Calculated properties

formula; space group; system; method; remark; result
tetragonal BaTiO3; P4mm, no. 99; iridium substituting for titanium; r2SCAN; the perfect host is probably unstable at 0 K; "nearest-neighbour Ir–O distance, charge state +3 1.90 Å; Ir off-site displacement, q = +3 0.15 Å; nearest-neighbour Ir–O distance, charge state +2 1.91 Å; Ir off-site displacement, q = +2 0.14 Å; nearest-neighbour Ir–O distance, charge state +1 1.92 Å; Ir off-site displacement, q = +1 0.13 Å"
rhombohedral ordered PbZr0.5Ti0.5O3; R3m, no. 160; iridium substituting for titanium; r2SCAN; this charge state isn't settled; "nearest-neighbour Ir–O distance, charge state +4 1.88 Å; Ir off-site displacement, q = +4 0.12 Å"